First-principles data

Task: estimate the r2SCAN meta-GGA result for SrPd$_{3}$Cu$_{2}$ [No. 191].
Answer: formation energy -0.4 eV per atom

Q: What does r2SCAN meta-GGA give for YZrN$_{2}$ [No. 166]?
A: The formation energy is -2.0 eV per atom.

Q: What does r2SCAN meta-GGA give for Nb$_{14}$Al$_{28}$C$_{35}$N [No. 146] (spin polarization neglected)?
A: The formation energy is -0.3 eV per atom.

Q: What does r2SCAN meta-GGA give for Ru$_{63}$Cu [No. 42]?
A: The formation energy is 0.0 eV per atom.

Task: estimate the r2SCAN meta-GGA result for hydrazine bisborane [No. 7].
Answer: formation energy -0.3 eV per atom

Q: What does r2SCAN meta-GGA give for TiMnSi$_{2}$ [No. 55]?
A: The formation energy is -0.6 eV per atom.

Task: estimate the r2SCAN meta-GGA result for GeSi2O6 [C2/c].
Answer: formation energy -2.6 eV per atom

Q: What does r2SCAN meta-GGA give for scandium pyrogermanate [No. 2]?
A: The formation energy is -2.7 eV per atom.

Q: What does r2SCAN meta-GGA give for V$_{3}$CS [No. 63] (spin polarization neglected)?
A: The formation energy is -0.7 eV per atom.

Task: estimate the r²SCAN+rVV10 result for MnAs2Se4 [R-3m].
Answer: formation energy -0.3 eV per atom

Q: What does r2SCAN meta-GGA give for ZrTa$_{2}$C$_{3}$ [No. 164]?
A: The formation energy is -0.8 eV per atom.

Q: What does r2SCAN meta-GGA give for Ni3Cu2Al [P4mm]?
A: The formation energy is -0.3 eV per atom.

Task: estimate the HSE06 hybrid DFT result for brownmillerite Sr$_{2}$In$_{2}$O$_{5}$ [No. 46].
Answer: formation energy -2.2 eV per atom

Task: estimate the r2SCAN meta-GGA result for LaCd3As3 [Cmcm].
Answer: formation energy -0.7 eV per atom

Task: estimate the r2SCAN meta-GGA result for Ca$_{13}$Nb$_{3}$Si$_{8}$O$_{36}$ [No. 1].
Answer: formation energy -3.2 eV per atom

Q: What does r²SCAN+rVV10 give for BiSbTe$_{3}$ [No. 160]?
A: The formation energy is -0.2 eV per atom.

Q: What does r2SCAN meta-GGA give for Zr$_{3}$GaC$_{2}$ [No. 194]?
A: The formation energy is -0.9 eV per atom.

Task: estimate the r2SCAN meta-GGA result for KLaTe$_{4}$ [No. 125].
Answer: formation energy -1.2 eV per atom

Q: What does r2SCAN meta-GGA give for KIr2O6 [P-31m]?
A: The formation energy is -1.0 eV per atom.

Task: estimate the r²SCANh result for SrAu$_{2}$In$_{2}$ [No. 62].
Answer: formation energy -0.6 eV per atom

Q: What does r2SCAN meta-GGA give for Nb$_{3}$Ni$_{2}$ [No. 139]?
A: The formation energy is -0.1 eV per atom.

Task: estimate the r2SCAN meta-GGA result for GeNi2PTb [I4mm].
Answer: formation energy -0.9 eV per atom

Q: What does r2SCAN meta-GGA give for Ti$_{4}$NbC$_{4}$ [No. 12]?
A: The formation energy is -0.9 eV per atom.

Task: estimate the r2SCAN meta-GGA result for Ca$_{3}$Ni$_{4}$As$_{4}$ [No. 71].
Answer: formation energy -0.8 eV per atom